DFT results

Formula; Space group; Theory; Bulk modulus [GPa]
tin manganese oxide (Sn3MnO); #221; DFT-PBEsol; 66
cesium rubidium lutetium oxide (CsRbLu2O4); #187; DFT-PBEsol; 92
Sb4Se3; #166; rVV10; 38
discandium carbide (Sc2C); #166; DFT-PBEsol; 83